Computed values

HSE06 hybrid DFT gives MgB2C3 in C2/c a calculated least direct gap of 1.57 eV. derived from diffusion Monte Carlo on cohesion (with LDA's fixed nodes) and from the RPA on formation and cohesion (on r²SCAN's orbitals) predicts that AlB3C3 in Pnma has a shortfall of the RPA's cohesive energy of 0.42 eV per atom. r2SCAN meta-GGA predicts that Ba2NaB17C in Cm has a net moment of 0.00 μB per atom. r2SCAN meta-GGA gives Mg2NF (0001) in R-3m a surface energy of 0.65 J/m².